First-principles data

| crystal | case | functional | remark | result |
|---|---|---|---|---|
| dissociation of adsorbed CF2 into adsorbed CF and F on Pt(111) | - | harmonic transition-state theory on rev-vdW-DF2 | this method missed its lab check on barriers | 200 °C forward rate constant, log10(k/s⁻¹) 5.1; 300 °C forward rate constant, log10(k/s⁻¹) 6.5; 400 °C forward rate constant, log10(k/s⁻¹) 7.5; log10(k_rev/s⁻¹) at 300 °C, per site at unit coverages 6.0 |
| elementary step CHCCCHCHC* → CCHCHC* + CHC* on Rh(211) at an O precoverage of 5.6 nm⁻² | lateral cell area: 1.07 nm² | harmonic transition-state theory on rev-vdW-DF2 | this method missed its lab check on clean surfaces' barriers; the layer rearranges into a higher form than its reference, and a lower one may exist; the search may have missed a lower arrangement of the layer | 200 °C forward rate constant, log10(k/s⁻¹) 2.4; 300 °C forward rate constant, log10(k/s⁻¹) 4.4; 400 °C forward rate constant, log10(k/s⁻¹) 5.7; log10(k_rev/s⁻¹) at 300 °C, per site at unit coverages -0.2 |
| the reaction W(CH3)6* → W(CH2)(CH3)5* + H* on Si-terminated tetragonal WSi2(112) precovered with 14.5 Si per nm² | 1.24 nm² cell | harmonic transition-state theory on optB88-vdW//rev-vdW-DF2 | the same calculation in rev-vdW-DF2 missed its lab check on clean surfaces' barriers; an adsorbed state may be short-lived; the search may have missed a lower arrangement of the layer; a lower path, on which other bonds change too, may exist; the barrier may be too low, as DFT didn't follow the whole path; may be too fast, as any rise to the separated fragments isn't counted | 200 °C forward rate constant, log10(k/s⁻¹) -5.5; 300 °C forward rate constant, log10(k/s⁻¹) -2.0; 400 °C forward rate constant, log10(k/s⁻¹) 0.4 |
| reaction Al(N(CH3)2)3* → Al(N(CH3)2)2* + N(CH3)2* on Al/Sc-terminated Al3Sc(111) precovered with 15.3 Al per nm² | lateral cell area: 2.03 nm² | harmonic transition-state theory on rev-vdW-DF2 | this method missed its lab check on clean surfaces' barriers; the surface itself rearranges; the layer rearranges into a higher form than its reference, and a lower one may exist; may be too fast, as any rise to the separated fragments isn't counted | 200 °C forward rate constant, log10(k/s⁻¹) 4.7; 300 °C forward rate constant, log10(k/s⁻¹) 6.3; 400 °C forward rate constant, log10(k/s⁻¹) 7.3; log10 of the reactive sticking coefficient at 300 °C 0.0 |